DFT results

1. AlBN2 (P3m1), (11-20) surface, 5.7 Å film: DFT-LDA (remark: doubtful: it includes the strain energy of another functional's geometry) surface energy 0.9 J/m2
2. Ta$_2$Nb$_2$SeS$_3$Te$_4$, sheet: DFT (PBE) mean NN distance 2.580 angstrom, distance between the outermost atomic planes 4.025 angstrom, length of lattice vector a 6.961 angstrom, b lattice parameter 12.16 angstrom, mean separation ⟨d⟩ between selenium and its 3 closest neighbors 2.616 angstrom, mean separation ⟨d⟩ between sulfur and its 3 closest neighbors 2.450 angstrom